DFT results

Compound  Symmetry  Functional  Result
hexagonal LiMg3Ti2B12  P6mm  r2SCAN  total magnetic moment per atom 0.00 μB per atom
cubic ScHf7Os8  Pm-3m  r2SCAN  ρ 17.20 g/cm³; ΔE vs. competing phases -4 meV/atom; cohesive energy Ec 7.85 eV per atom; DOS(EF) 0.15 per eV per atom